| crystal | symmetry | functional | ρ(300 K) [μΩ-cm] |
|---|---|---|---|
| trigonal Ti5VC6 | P-3m1 | r2SCAN | 47.9 |